First-principles data

CdB2GeO6 (R-3) by AM05 → formation enthalpy -2.01 eV atom⁻¹
Na2Al2OSe3 (C2) by r²SCAN → V/N 22.0 Å³ per atom
TaCuAl (No. 189) by MS1 → formation enthalpy -0.12 eV atom⁻¹
HfPd2Mg (No. 194) by HISS → electronic DOS in a window of about ±0.2 eV centered on the Fermi energy 0.507 states/eV per atom
Rb5KO2Te (P4/mmm) by r²SCAN (remark: doubtful) → hole conductivity effective mass (directional harmonic mean) 1.476 m0
LiScCuAl (No. 216) by MACE-MPA-0 (machine-learned potential) (remark: without LO-TO splitting) → ω_max(Γ) 397 cm^-1
AlB2N3 (No. 36), +3% equibiaxial strain in (001), other strain components zero by B3LYP → calculated band gap 6.19 eV
RbAuS (No. 187) by GGA-PBEsol → compression modulus 46 GPa